{"compound": "CsMn4As3", "space_group": "P4/mmm", "method": "HSE06", "theoretical min. direct gap [eV]": 1.16}
{"compound": "O-form P2O5", "method": "HSE06", "theoretical min. direct gap [eV]": 7.63}
{"compound": "HgIO3", "space_group": "P-1", "method": "HSE06", "theoretical min. direct gap [eV]": 3.97}
{"compound": "Na3LuSi2O7", "space_group": "P63/m", "method": "r2SCAN", "theoretical min. direct gap [eV]": 4.53}
{"compound": "Na2Se3", "space_group": "Cmc21", "method": "HSE06", "theoretical min. direct gap [eV]": 1.44}
{"compound": "CuVO3", "space_group": "Fmmm", "method": "HSE06", "theoretical min. direct gap [eV]": 2.36}
{"compound": "Hg2TaOF5", "space_group": "Amm2", "method": "HSE06", "theoretical min. direct gap [eV]": 4.08}
{"compound": "Ge2TeSe", "space_group": "R3m", "method": "HSE06", "theoretical min. direct gap [eV]": 0.90}